Simulation summary

PET-MAD-S 1.6 (machine-learned potential) predicts that Zn2AgPt2 [No. 127] has a C11 of 152.9 GPa, a C12 of 158.4 GPa, a C13 of 100.5 GPa, a C33 of 239.7 GPa and a C44 of 51.84 GPa.